DFT results

Within RPA@r2SCAN, VWB4 (Pmmm) is found to have a mixing energy relative to VB2 and WB2 in the P6/mmm structure of -6.917 meV/atom.